DFT results

DFT-HSE06 gives SnTe (P6<sub>3</sub>/mmc) (fixed PbTe cell) an average DOS within approximately ±0.2 eV of the Fermi level of 0.077 states/eV per atom.

BLYP gives HfTi<sub>2</sub>C<sub>4</sub> (Immm) (fixed HfTi<sub>2</sub>B<sub>4</sub> cell) an average DOS within approximately ±0.2 eV of the Fermi level of 0.427 states/eV per atom.

WC gives TiCo (Pm-3m) (uniaxial strain ∥ [111]: -3.6%) an average DOS within approximately ±0.2 eV of the Fermi level of 1.169 states/eV per atom, a ⟨v<sub>F</sub>⟩ of 3.189 10⁵ m/s, a spin polarisation near the Fermi level of 7.55 %, an E(ε) − E(0) of 0.785 meV per atom and a uniaxial stress (tension positive) of -7.293 GPa.

DFT (LDA) predicts that Y<sub>5</sub>LiIn<sub>4</sub> (P4/mmm) (under 1 GPa) has an average DOS within approximately ±0.2 eV of the Fermi level of 0.720 states/eV per atom.

rSCAN gives nickeline (NiAs) an average DOS within approximately ±0.2 eV of the Fermi level of 0.486 states/eV per atom and a ⟨v<sub>F</sub>⟩ of 6.061 10⁵ m/s.

r2SCAN+SOC gives VMoO<sub>2</sub> (R-3m) an average DOS within approximately ±0.2 eV of the Fermi level of 0.592 states/eV per atom.

DFT-HSE06 predicts that Au7Ni (I4/mmm) has an average DOS within approximately ±0.2 eV of the Fermi level of 0.335 states/eV per atom, a Hill shear modulus of 22.52 GPa, a Hill Young's modulus E<sub>H</sub> of 64.34 GPa, an elastic modulus C<sub>11</sub> of 165.4 GPa, an elastic modulus C<sub>12</sub> of 139.2 GPa and an elastic modulus C<sub>13</sub> of 144.2 GPa.

HSE12 predicts that MgTiAg<sub>4</sub> (Cmmm) (+1.5% uniaxial deformation along [100], cell otherwise fixed) has an average DOS within approximately ±0.2 eV of the Fermi level of 0.296 states/eV per atom, an E(ε) − E(0) of 2.378 meV per atom and a uniaxial stress (tension positive) of 2.871 GPa.

DFT-PBEsol predicts that B11 TiAu (P4/nmm) (-0.8% uniaxial strain along [001]) has an average DOS within approximately ±0.2 eV of the Fermi level of 0.515 states/eV per atom, a ⟨v<sub>F</sub>⟩ of 3.988 10⁵ m/s, an E(ε) − E(0) of 0.392 meV per atom and a uniaxial stress (tension positive) of -1.028 GPa.

OFR2 gives CaAg<sub>2</sub>Si<sub>2</sub> (I4/mmm) an average DOS within approximately ±0.2 eV of the Fermi level of 0.282 states/eV per atom.

HISS gives Co<sub>3</sub>PtNi<sub>4</sub> (Cm) an average DOS within approximately ±0.2 eV of the Fermi level of 0.230 states/eV per atom, a spin polarisation near the Fermi level of -15.43 % and a largest single-site spin moment (m<sub>max</sub>) of 2.194 μB.

r2SCAN+SOC predicts that Sc<sub>4</sub>RuCo (I422) (under 6 GPa) has an average DOS within approximately ±0.2 eV of the Fermi level of 0.899 states/eV per atom.

DFT-PBEsol gives In<sub>3</sub>IrO (R-3c) an average DOS within approximately ±0.2 eV of the Fermi level of 0.253 states/eV per atom.

r2SCAN+D3(BJ) predicts that ScPt5Sb (P4/mmm) (at 1.5 GPa) has an average DOS within approximately ±0.2 eV of the Fermi level of 0.145 states/eV per atom.

DFT (LDA) gives romarchite (SnO) (uniaxial strain ∥ [110]: +1.2%) an average DOS within approximately ±0.2 eV of the Fermi level of 0.065 states/eV per atom, an E(ε) − E(0) of 1.349 meV per atom and a uniaxial stress (tension positive) of 2.212 GPa.

DFT (LDA) predicts that Sn (Pm-3n) (remark: doubtful: the k-mesh, or the interpolation on it, may be too coarse) has an average DOS within approximately ±0.2 eV of the Fermi level of 0.615 states/eV per atom.

SCAN+rVV10 gives GeBiS (C2/m) (fixed GeSbS cell) an average DOS within approximately ±0.2 eV of the Fermi level of 0.157 states/eV per atom.

DFT-PBEsol gives Fr<sub>2</sub>CuCl<sub>5</sub> (P4/mmm) (+1.5% (001) biaxial strain, out-of-plane dimension fixed) an average DOS within approximately ±0.2 eV of the Fermi level of 0.512 states/eV per atom, a spin polarisation near the Fermi level of 49.14 %, an E(ε) − E(0) of 0.698 meV per atom and an average in-plane stress (σ<sub>xx</sub> + σ<sub>yy</sub>)/2 (tensile > 0) of 0.324 GPa.

WC gives ScMnPt<sub>2</sub> (P4/mmm) (biaxial ε<sub>∥</sub> = -2.4%, (001) plane) an average DOS within approximately ±0.2 eV of the Fermi level of 0.460 states/eV per atom, a ⟨v<sub>F</sub>⟩ of 4.216 10⁵ m/s, a spin polarisation near the Fermi level of -69.13 %, a largest single-site spin moment (m<sub>max</sub>) of 3.391 μB, a magnetocrystalline anisotropy energy (MAE, easy axis positive) of 0.513 meV per atom and a volumetric magnetocrystalline anisotropy K<sub>mc</sub> (positive for easy axis, negative for easy plane) of 5.446 MJ/m³.

DFT-PBEsol predicts that Fe3Co4Ni3 (P3m1) (remark: doubtful) has an average DOS within approximately ±0.2 eV of the Fermi level of 1.075 states/eV per atom, a spin polarisation near the Fermi level of -36.57 % and a largest single-site spin moment (m<sub>max</sub>) of 1.700 μB.

r2SCAN+rVV10 predicts that NbNiSi3 (Cmmm) (-0.8% uniaxial strain along [001]) has an average DOS within approximately ±0.2 eV of the Fermi level of 0.474 states/eV per atom, an E(ε) − E(0) of 0.598 meV per atom and a uniaxial stress (tension positive) of -1.642 GPa.

DFT-PBEsol gives Mn<sub>2</sub>Co<sub>3</sub>In (Cmmm) (fixed Mn<sub>2</sub>Co<sub>3</sub>Al cell) an average DOS within approximately ±0.2 eV of the Fermi level of 0.492 states/eV per atom, a spin polarisation near the Fermi level of 82.22 % and a largest single-site spin moment (m<sub>max</sub>) of 2.614 μB.

DFT-r2SCAN predicts that La<sub>2</sub>AlSi<sub>2</sub> (Immm) has an average DOS within approximately ±0.2 eV of the Fermi level of 0.653 states/eV per atom, a Hill shear modulus of 48.56 GPa, a Hill Young's modulus E<sub>H</sub> of 119.1 GPa, a Poisson's ratio (Voigt–Reuss–Hill average) of 0.227, a polycrystalline longitudinal sound velocity of 5.199 km/s and a polycrystalline shear wave velocity of 3.091 km/s.

DFT (LDA) predicts that cubic LaTiO<sub>3</sub> (Pm-3m) has an average DOS within approximately ±0.2 eV of the Fermi level of 0.376 states/eV per atom.